Computed values

When Pb3Sn2HgSe6 (No. 12) is calculated with PET-MAD-S 1.6 (machine-learned potential) (remark: without LO-TO splitting), the highest phonon wavenumber at q = 0 (without LO–TO splitting) is 139 cm^-1.
When ZrCrSi4C6 (No. 25) (under uniaxial strain of -3% in the [001] direction, other dimensions fixed) is calculated with r²SCAN, the net spin moment is 0.16 μB per atom.
When Cs2Eu2PAs (P4mm) is calculated with HSE06, the net spin moment is 2.33 μB per atom.
We ran HSE12s on Ir3Ni3Cu (No. 8) and found that its calculated energy gap is 0.00 eV.
We ran HSE06 on Ba2CdBi2 (No. 36) and found that its calculated energy gap is 0.47 eV.
We ran PBEsol+D3(BJ) on C2H6Hg (No. 14) (at 0.5 GPa) and found that its effective mass of electrons is 0.82 m_e.
When BaGa4O7 (No. 31) (+1% biaxial strain parallel to (001)) is calculated with HSE06, the a is 13.40 Å, the b is 5.358 Å, the c-axis lattice parameter is 5.035 Å, the ρ is 4.854 g/cm³, the average nearest-neighbor distance ⟨dNN⟩ is 1.884 Å and the minimum first-shell distance around O is 1.811 Å.
When Ba2MgSb2 (No. 164) is calculated with HSE06+SOC (remark: doubtful: the k-points may have missed a band edge, or a crossing of bands), the calculated direct gap Eg,dir is 0.239 eV.
We ran PBEsol on Ni6CoAl (P4/mmm) and found that its ρ is 8.540 g/cm³, its average nearest-neighbor distance ⟨dNN⟩ is 2.445 Å, its a is 3.486 Å, its c-axis lattice parameter is 7.008 Å and its first-shell ⟨d⟩ at the Ni site is 2.596 Å.
When HfZrMoSe6 (No. 146) is calculated with TASK (remark: doubtful), the real refractive index (589 nm) is 3.676 and the extinction coefficient k at 589 nm is 1.024.
We ran SevenNet-l3i5 (machine-learned potential) on CsScSSe (No. 160) and found that its average volume per atom is 27.9 Å³ per atom.
We ran PBEsol+DMFT on Sc6RuSe2 (P-62m) (at 6 GPa) and found that its largest screened d-shell local moment in the paramagnetic phase is 0.030 μ_B, its largest unscreened (instantaneous) d-shell local moment is 1.470 μ_B and its mass enhancement m*/m is 1.013.